DFT results

When the polar dissociation of an isolated AlH(NH₂) molecule to Al(NH₂)⁺ and H⁻ by electron impact is calculated with ωB97M-V//ωB97X-D3(BJ) (remark: not checked against measurements), the thermochemical onset at 0 K is 9.33 eV.

When an N atom (bonded to C and N, and to Cu of the surface) of intact adsorbed 1,2,4-triazole on clean (111) surface of copper (at a coverage of 1.14/nm²) is calculated with RPBE ΔSCF on r2SCAN+rVV10 geometries (remark: not checked against measurements), the core-level N 1s binding-energy shift (relative to N bonded to C and N in gaseous triazole, after adding the adsorbate-free surface's work function) is -0.89 eV.

We ran scalar-relativistic Hartree-Fock on an isolated K⁰–V⁰ atom pair (lowest-energy state found, with respect to the isolated atoms) (remark: not checked against measurements) and found that its V(r = 1.8 Å) is 6.109 eV, its V(r = 2 Å) is 3.716 eV, its V(r = 2.2 Å) is 2.463 eV, its V(r = 2.4 Å) is 1.674 eV and its V(r = 2.6 Å) is 1.169 eV.

We ran GGA-PBEsol on the jump of one matrix silicon atom into an adjacent vacant silicon site in vanadium disilicide (VSi₂) [P6₂22, No. 180] (jump distance 2.65 Å, fractional displacement (0.33, -0.35, 0)) (remark: not checked against measurements) and found that its migration energy Em is 0.59 eV.

When the etch step (*O)3SiF + HF(g) → (*O)2SiF2 + *OH (HF breaking the Si-O back bond, with a neighbouring group of the surface as the proton's relay) on silanol-terminated alpha-cristobalite SiO₂ (101) surface, 4.9 OH nm⁻², all single silanols (surface unit cell of 1.63 nm²) is calculated with rev-vdW-DF2//r2SCAN+rVV10 (remark: r2SCAN+rVV10 missed its lab check on barriers), the intrinsic barrier from the adsorbed state is 1.82 eV, the energy of the transition state relative to the isolated reactants is 1.21 eV and the energy barrier for the back reaction is 0.85 eV.

We ran r2SCAN with half a core hole on an O atom (neighbours Zn at 1.98 Å (which has 4 O), Zn at 1.99 Å (5 O), In at 2.04 Å (4 O), Zn at 2.18 Å (4 O); 3.21 Å from the defect) at an O vacancy (charge +2; the missing O was bonded to 2 In and 1 Ga; nearest metals Ga at 1.9 Å, In at 2.4 Å, In at 2.6 Å, Ga at 3.5 Å and Ga at 3.5 Å) in a-InGaZnO₄ cooled at a rate of 270 × 10¹² K/s (remark: such values missed their lab check; a learned potential made the glass) and found that its shift in the O K-edge absorption threshold with respect to the same atom without the defect is -0.75 eV and its O K-edge XAS spectral centroid relative to that of the same atom in the absence of the defect is -0.19 eV.

When a Si atom (bonded to 3 Si at 2.38 to 2.40 Å; 0.0 Å from the defect's centre; 0.2 Å into the Si from the Si/SiO2 interface at the channel's lower face) at a Si dangling bond (backed by three Si) (charge -1; 0.2 Å into the Si from the Si/SiO2 interface at the channel's lower face) in a stack of HfO₂/N-incorporated SiO₂ on (001) silicon is calculated with PBEsol ΔSCF on HSE06 geometries (remark: atoms' shifts narrowly missed their lab check; one small model of the interface; the frozen core made Si's shifts 12% too large in test molecules), the Si 2p binding energy shift with respect to the same atom without the defect is -1.21 eV, the initial-state component of the Si 2p CLS vs. the same atom in the defect-free cell is -0.96 eV and the ΔEB^final(Si 2p), screening term only, vs. the same atom without the defect is -0.25 eV.

We ran HSE on a barium-for-silicon substitution in zinc-blende GeSi (remark: a charge may not be stable; not converged with the cell's size) and found that its (-/2-) charge transition level above the VBM is 0.96 eV and its (-/2-) charge transition level below the CBM is 0.14 eV.

When H₂O* + Cl* → HCl* + OH* on Mo(110) is calculated with harmonic transition-state theory on optB88-vdW//rev-vdW-DF2 (remark: the same calculation in rev-vdW-DF2 missed its lab check on barriers; the saddle is mainly another motion than the bond's breaking), the log10 of the forward rate coefficient in s⁻¹ per surface site at 200 °C, for unit coverages of the reactants is -0.3, the log10 of the forward rate coefficient in s⁻¹ per surface site at 300 °C, for unit coverages of the reactants is 2.0, the log10 of the forward rate coefficient in s⁻¹ per surface site at 400 °C, for unit coverages of the reactants is 3.5 and the log10 of the site-normalized backward rate constant in s⁻¹ at unit coverages, 300 °C is 9.6.

When SiBr₄ adsorbed on hydroxylated monoclinic HfO₂(1̄11) with 2.3 × 10¹⁴ terminal and 2.3 × 10¹⁴ bridging OH per cm² (coverage 0.76 × 10¹⁴ cm⁻², molecular state) is calculated with r2SCAN+rVV10 (remark: partly dissociated, with a bond stretched by over 18%; distant slab atoms move, so it may depend on the cell's size; at best metastable, as a reacted form is lower in r2SCAN+rVV10), the total Bader charge summed over the adsorbate atoms, net of nuclear charge is 0.20 e and the adsorption-induced change in vacuum level, ΔE_vac is 0.55 eV.

When the recoil ejection of Si(CH3) from the surface of Si(111), with one CH3 on each top Si atom (kick along the outward normal to the group Si(CH3) as a whole, which has 3 Si-Si bonds to the surface and whose Si lies 2.30 Å below the highest atom, 1.15 nm² cell at 0 K, one trajectory after a recoil of 8.971 eV) is calculated with r2SCAN molecular dynamics, the backward pull on the Si(CH₃) unit 8.43 fs into the trajectory is 3.49 eV/Å, the backward pull on the Si(CH₃) unit 17.26 fs into the trajectory is 4.84 eV/Å, the backward pull on the Si(CH₃) unit 29.26 fs into the trajectory is 4.56 eV/Å, the backward pull on the Si(CH₃) unit 44.26 fs into the trajectory is 2.34 eV/Å, the backward pull on the Si(CH₃) unit 65.26 fs into the trajectory is 0.75 eV/Å and the backward pull on the Si(CH₃) unit 90.76 fs into the trajectory is 0.30 eV/Å.

We ran PBEsol + Boltzmann transport with a constant mean free path on diruthenium phosphide (Ru₂P) [Pnma, No. 62] (structure optimized with r2SCAN, axes chosen so that c > a > b) (remark: the same calculation in r2SCAN missed its lab check; a component's sign depends on the scattering that is assumed) and found that its ordinary RH at 295 K (H ∥ a, low-field limit, negative if electron-like) is 0.928 ×10⁻¹⁰ m³/C, its initial slope dρ_H/dB of the ordinary Hall resistivity for B ∥ b at 295 K (negative if electron-like) is -6.76 ×10⁻¹⁰ m³/C, its low-field ordinary Hall coefficient RH at 295 K for B ∥ c is 0.054 ×10⁻¹⁰ m³/C and its ordinary RH at 295 K (low-field limit, directional average, negative if electron-like) is -1.93 ×10⁻¹⁰ m³/C.

When defect complex V_O + 2 H near the heterointerface of an amorphous Al₂O₃ film on amorphous SiO₂ (1.2 Å from interface 1 on the amorphous Al₂O₃ side) is calculated with HSE (remark: one site in one model; shallow levels aren't counted; the passivant doesn't stay bonded at the defect; a nearby site is lower; a lower state of another sort isn't counted; includes a wider rearrangement of the stack), the equilibrium trap charge state with EF at Ev of a-Al₂O₃ is 4 e and the q(EF = E_CBM), a-Al₂O₃ is 0.00 e.

We ran r2SCAN-D4//ωB97X-D3(BJ) on gaseous BMe2Br (name: bromodimethylborane) (remark: not checked against measurements; the ion is at best metastable) and found that its EA_adiab is -0.05 eV and its anion vertical detachment energy is 0.81 eV.

We ran r2SCAN+rVV10 on one Ga atom on a perfect, vacancy-free 1T-PtSe₂ ML sheet (freestanding) (adsorbed state, relaxed) (remark: the spin state depends on the k-mesh) and found that its m_Hirshfeld(Ga) is 0.08 μ_B and its net spin magnetization is 1 μ_B.

We ran HISS on V_O near the Si₄O₅N₂/Si(001) interface (0.3 Å into the amorphous Si4O5N2 from interface 1, total charge 0, reaction: Si-Si + HF → Si-F + H-Si) (remark: one path at one site in one model; the reactants have a lower arrangement; not checked against measurements) and found that its forward activation energy is 0.47 eV and its total-energy change from initial to final state is -2.62 eV.

We ran r2SCAN+rVV10//rev-vdW-DF2 on *CH₂CCHCH → *CHCHCCH + *H over Ru(101̄5) (remark: not checked against measurements) and found that its energy of reaction with all species adsorbed separately is -0.35 eV.

When a C atom (in CH3; bonded to 3 H, and to Al of the surface) of reacted SiMe4 (split into C3H9Si (on Al and N) and CH3 (on Al)) on bare AlN(10-10) (coverage 1.08 per nm²) is calculated with PBEsol ΔSCF on r2SCAN+rVV10 geometries (remark: its lab check passed, but had no case like this; other products may be lower), the C 1s binding energy (referenced to the vacuum level of the adsorbate-free surface, calibrated to one measured line) is 287.94 eV.

We ran RPBE on an N DB with two Si back bonds near the Si₃N₄/GaN interfaces on the polar faces (1.8 Å into the amorphous Si3N4 from interface 2, the N face, (000-1), of GaN against Si3N4, total charge 0, reaction: among the atoms of N• + H2, a step that breaks N-H and N-H and forms N-H) (remark: one path at one site in one model; the products have a lower arrangement; not checked against measurements) and found that its energy of the final state with respect to the neutral dangling bond plus free H₂ is 0.39 eV.

When the asymmetric 52.2° grain boundary (3 -4 0)/(2 -11 10) (Σ75) in fcc Ir is calculated with GGA-PBEsol (remark: not checked against measurements), the grain boundary energy is 1.99 J/m2.

When cyclo[CH₂CH₂CH₂CHCH]* → cyclo[CH₂CH₂CHCHCH]* + H* on Si-terminated IrSi(011) (b < a < c) is calculated with harmonic transition-state theory on RPBE//rev-vdW-DF2, the log10 of the forward rate constant in s⁻¹ at 200 °C is 6.3, the log10 of the forward rate constant in s⁻¹ at 300 °C is 7.6, the log10 of the forward rate constant in s⁻¹ at 400 °C is 8.5, the log10 of the site-normalized backward rate constant in s⁻¹ at unit coverages, 300 °C is 6.6 and the log10 of the probability of reaction per surface impingement from the gas at 300 °C is -9.0.

We ran r²SCAN on an O atom (neighbours Ga at 1.84 Å (which has 3 O), Ga at 1.91 Å (5 O), Ga at 1.92 Å (4 O); 2.51 Å from the defect) at an O vacancy (charge +1; the missing O was bonded to 3 Ga; nearest metals Ga at 1.7 Å, Ga at 1.9 Å, Ga at 2.1 Å, Ga at 3.0 Å and Ga at 3.5 Å) in amorphous Ga₂O₃ (a-Ga₂O₃) (remark: not checked against measurements; a learned potential made the glass; this form is never the stable one in HSE06) and found that its ¹⁷O isotropic hfcc is -60.8 MHz, its smallest-magnitude principal value of the ¹⁷O hyperfine tensor is -51.2 MHz, its intermediate-magnitude principal value of the ¹⁷O hyperfine tensor is -51.6 MHz and its principal value of A(¹⁷O) with the largest magnitude is -79.6 MHz.

When the gas-phase reaction [YI3]2 → 2 YI3 is calculated with r2SCAN-D4//PBE0-D3(BJ) (remark: not checked against measurements), the dissociation enthalpy at 298 K is 186.2 kJ/mol.

When EtOH adsorbed on bare β-Si3N4(0001) (coverage 0.67 per nm², reacted: split into C2H5O (on Si) and H (on N), 1 O-H bond opened) is calculated with HSE06-D3//r2SCAN+rVV10 (remark: not checked against measurements; the surface is metastable, as it has a lower form; other products may be lower), the ΔE_ads, reactive, from the gas phase (exothermic < 0) is -4.03 eV.